Formula  Symmetry  Method  Result
MnNiP4  P2/m  HSE06  wavenumber of the lowest-lying optical phonon at the Brillouin zone centre (negative if imaginary) 211.9 cm-1
K3PSe3S  Cm  PBEsol  bulk elastic modulus 15 GPa